DFT results

Formula & Symmetry & System & Functional & Remark & Result \\
\hline
Al7BN8 & Cm & interstitial Mo, an ordered alloy & DD-RSH-CAM & a lower state may be missing; a further charge may be stable; this method missed its lab check & highest stable defect charge state 5 e \\
Zn₄SeS₃ & P-43m & Sc dopant on a Zn site, chemically ordered alloy & r2SCAN with HSE06 band edges & a further charge may be stable; this method missed its lab check & highest stable defect charge state 1 e; lowest value of q among the stable charge states 0.00 e \\
Ga₃AlP₄ & P-43m & Mn dopant on an Al site, chemically ordered alloy & DFT-HSE06 & a charge may not be stable; this method missed its lab check & highest stable defect charge state 1 e \\
Al₂SbAs & P-4m2 & Sn dopant on an As site, chemically ordered alloy & DD-RSH-CAM & a charge may not be stable; this method missed its lab check & highest stable defect charge state 1 e \\
MgZn₃Se₄ & P-43m & vanadium dopant on a Zn site, chemically ordered alloy & r2SCAN with HSE06 band edges & a further charge may be stable; this method missed its lab check & highest stable defect charge state 1 e; lowest value of q among the stable charge states 0.00 e \\
2H-molybdenum ditelluride & P6₃/mmc & Ru in an interstitial position & r2SCAN+rVV10 with HSE06 band edges & a lower state may be missing & highest stable defect charge state 1 e \\
luzonite Ga3AlAs4 & P-43m & vanadium (V, which isn't a vacancy) on Ga's site, an ordered alloy & DFT-HSE06 & this method missed its lab check & highest stable defect charge state 0.00 e; lowest value of q among the stable charge states -1 e \\
zinc-blende cadmium telluride & - & Bi dopant on a Te site & DD-RSH-CAM & this method missed its lab check & highest stable defect charge state 1 e; lowest value of q among the stable charge states -1 e \\
MgZn₇Se₈ & F-43m & Er dopant on a Mg site, chemically ordered alloy & r2SCAN with HSE06 band edges & this method missed its lab check & highest stable defect charge state 1 e; lowest value of q among the stable charge states 0.00 e \\
YAl₃N₄ & Cm & Ba dopant on an Al site, atomically ordered alloy, substitution at the 2a Wyckoff site, 4 neighbouring N atoms, average site–N distance 1.96 Å & DFT-HSE06 & the carriers may be the host's own; a charge may not be stable; a further charge may be stable; not checked against measurements & highest stable defect charge state 1 e \\
rhombohedral lanthanum aluminum oxide & - & Si in an interstitial position & r2SCAN with HSE06 band edges & a further charge may be stable; a lower state may be missing & highest stable defect charge state 4 e; lowest value of q among the stable charge states 0.00 e \\
ferroelectric lithium tantalate & R3c & Pd in an interstitial position & DD-RSH-CAM & a further charge may be stable; a lower state may be missing; the guest may have taken a host atom's site; this method missed its lab check & highest stable defect charge state 4 e; lowest value of q among the stable charge states 0.00 e \\
Al₄Sb₃As & P-43m & Au dopant on an Al site, chemically ordered alloy & DFT-HSE06 & - & highest stable defect charge state 0.00 e; lowest value of q among the stable charge states -2 e \\
rhombohedral bismuth triselenide & R-3m & Li dopant on a Bi site & DD-RSH-CAM & this method missed its lab check & highest stable defect charge state 0.00 e; lowest value of q among the stable charge states -2 e \\
monoclinic arsenic(III) selenide & P2₁/c & Ar in an interstitial position & r2SCAN+rVV10 with HSE06 band edges & the carriers may be the host's own; a lower state may be missing; the guest may have taken a host atom's site & highest stable defect charge state 2 e \\
rhombohedral bismuth(III) telluride & R-3m & W dopant on a Bi site & r2SCAN+rVV10 with HSE06 band edges & a charge may not be stable; this method missed its lab check & highest stable defect charge state 3 e \\
MgZnSe₂ & P-4m2 & Pd dopant on a Mg site, chemically ordered alloy & r2SCAN+rVV10 with HSE06 band edges & - & highest stable defect charge state 1 e \\
zinc-blende ZnS & F-43m & Pt dopant on a Zn site & DFT-HSE06 & - & highest stable defect charge state 1 e; lowest value of q among the stable charge states -2 e \\
B₄C (boron carbide) & Cm & Te dopant on a C site, Wyckoff 2a site, 6-fold coordinated by B, mean neighbour distance 1.74 Å & DD-RSH-CAM & a further charge may be stable & highest stable defect charge state 2 e; lowest value of q among the stable charge states -2 e \\
In₃AlAs₄ & P-43m & Li dopant on an In site, chemically ordered alloy & DD-RSH-CAM & - & highest stable defect charge state 0.00 e; lowest value of q among the stable charge states -2 e \\
rhombohedral indium monoselenide & - & Au in an interstitial position & DFT-HSE06 & a lower state may be missing; this method missed its lab check & highest stable defect charge state 1 e \\
B-tantalum(V) oxide & C2/c & Ti dopant on a Ta site & DD-RSH-CAM & a further charge may be stable; this method missed its lab check & highest stable defect charge state 1 e; lowest value of q among the stable charge states -2 e \\
tetragonal perovskite lead titanium oxide & - & Mn dopant on a Ti site & r2SCAN with HSE06 band edges & a charge may not be stable; this method missed its lab check & highest stable defect charge state 1 e \\
ScAl₇N₈ & Cm & Ba dopant on an Al site, atomically ordered alloy, substitution at the 2a Wyckoff site, 4 neighbouring N atoms, average site–N distance 1.91 Å & r2SCAN with HSE06 band edges & a further charge may be stable; this method missed its lab check & highest stable defect charge state 0.00 e; lowest value of q among the stable charge states -1 e \\